Crystal; Symmetry; System; Functional; Remark; Result
Zr4NiCu; I422; (100) surface, 9.8 Å film; PBEsol; doubtful: the average over energy may be far from the value at the Fermi level itself, and can even change the other way; density of states within about 0.2 eV of the Fermi energy 1.121 states/eV per atom
In1 Ru1 Zr6 (10-10) surface; #148; 4.7 Å film; r2SCAN; -; density of states within about 0.2 eV of the Fermi energy 1.104 states/eV per atom
Al3 Sc5 (100) surface; #139; 4.3 Å film; r2SCAN+rVV10; -; density of states within about 0.2 eV of the Fermi energy 1.314 states/eV per atom
C3 Ge1 Si3 Sn1 (010) surface; #38; 13.8 Å film; HISS; doubtful; density of states within about 0.2 eV of the Fermi energy 0.238 states/eV per atom
Cu1 Ni2 Ti1; #59; -; r2SCAN; -; density of states within about 0.2 eV of the Fermi energy 0.515 states/eV per atom
Au1 Ca2 Pt1 (010) surface; #38; 5.8 Å film; r2SCAN; -; density of states within about 0.2 eV of the Fermi energy 0.366 states/eV per atom
Ni1 Ru1 Si2 Sr1 (100) surface; #119; 6.0 Å film; HSE06; -; density of states within about 0.2 eV of the Fermi energy 0.313 states/eV per atom
O4 Ti1 V1 (010) surface; #26; 8.7 Å film; BEEF-vdW; -; "density of states within about 0.2 eV of the Fermi energy 0.143 states/eV per atom; spin polarisation in the vicinity of the Fermi level 99.98 %; largest single-site spin moment (m_max) 0.969 μB"